DFT results

We ran r2SCAN+rVV10 on LiS3ThTl (No. 63) and found that its Vzz(Th) is -19.7 ×10²¹ V/m², its electric field gradient asymmetry η at the thorium nucleus is 0.90, its modulus of the thorium nuclear quadrupole coupling e²Qq/h is 1478 MHz and its highest-frequency Th NQR line is 397 MHz.

We ran r2SCAN on AgAuPd (No. 5) and found that its real part of the dielectric function at 633 nm is -6.9 and its imaginary dielectric function ε2(633 nm) is 16.

When Br5Cs2SU (No. 107) is calculated with r2SCAN+U, the Vzz(Cs) is -1.32 ×10²¹ V/m², the electric field gradient asymmetry η at the cesium nucleus is 0.21, the modulus of the cesium nuclear quadrupole coupling e²Qq/h is 0.110 MHz, the highest-frequency Cs NQR line is 0.023 MHz, the Vzz(S) is -1.05 ×10²¹ V/m² and the electric field gradient asymmetry η at the sulfur nucleus is 0.00.

When Ca5Ir2Bi (I4/mcm) is calculated with r2SCAN, the N(EF) including spin-orbit coupling is 0.42 per eV per atom.

We ran r2SCAN on ScTiN2 (R-3m) and found that its ⟨V_Bader⟩(Sc) is 8.5 Å³, its ⟨V_Bader⟩(Ti) is 7.8 Å³ and its ⟨V_Bader⟩(N) is 12.4 Å³.

We ran r2SCAN on Cl6KLi2Sc (No. 146) and found that its Vzz(K) is 0.91 ×10²¹ V/m², its electric field gradient asymmetry η at the potassium nucleus is 0.00, its modulus of the potassium nuclear quadrupole coupling e²Qq/h is 1.33 MHz, its highest-frequency K NQR line is 0.667 MHz, its Vzz(Sc) is -0.048 ×10²¹ V/m² and its electric field gradient asymmetry η at the scandium nucleus is 0.00.

We ran r2SCAN+U+rVV10 on TlCoVCl6 (C2) and found that its distance between the nearest vanadium and chlorine atoms is 2.37 Å, its distance between the nearest cobalt and chlorine atoms is 2.42 Å and its distance between the nearest thallium and chlorine atoms is 3.13 Å.

When AgF6MgSr (No. 102) is calculated with r2SCAN, the ⟨V_Bader⟩(Ag) is 15.8 Å³, the ⟨V_Bader⟩(Sr) is 17.0 Å³, the ⟨V_Bader⟩(Mg) is 4.6 Å³ and the ⟨V_Bader⟩(F) is 15.8 Å³.

We ran r2SCAN on Ca2Zn3Ga (Cm) and found that its mean atomic volume is 21 Å3/atom.

When FeO24P6W3 (No. 1) is calculated with r2SCAN+U shifted to the HSE06 gap, the zero-frequency electronic refractive index is 1.90, the electronic dielectric constant is 3.61, the refractive index at 589 nm is 1.85, the optical anisotropy Δn in the long-wavelength limit is 0.038, the birefringence at 589 nm is 0.240 and the photon energy at which the direct absorption coefficient reaches 1 μm⁻¹ is 1.60 eV.

When NiPt4Rh5 (No. 123) is calculated with r2SCAN, the μ0M is 0.076 T and the spin polarization at the Fermi level is -8 %.

We ran r2SCAN on the 119Sn Mössbauer spectrum of LaIrPtSn2 (P4/nmm) and found that its average Mössbauer isomer shift (IS) referenced to CaSnO3 or SnO2 is 1.57 mm/s.

When Ge2La5P2 (No. 64) is calculated with r2SCAN+rVV10, the Vzz(Ge) is 10.3 ×10²¹ V/m², the electric field gradient asymmetry η at the germanium nucleus is 0.20, the modulus of the germanium nuclear quadrupole coupling e²Qq/h is 48.9 MHz, the highest-frequency Ge NQR line is 8.13 MHz, the Vzz(P) is -1.74 ×10²¹ V/m² and the electric field gradient asymmetry η at the phosphorus nucleus is 0.72.

We ran r2SCAN on MgPd9Cu2 (P4/mmm) and found that its absorptive part ε2 of the interband dielectric function averaged from 800 to 2500 nm is 41.

We ran r2SCAN on In2Mg2Pt3 (No. 166) and found that its bulk elastic modulus is 120 GPa.

When Na3NpPu3S8 (R-3m) is calculated with r2SCAN+rVV10, the electron eff. mass (ab plane) is 2.7 m₀.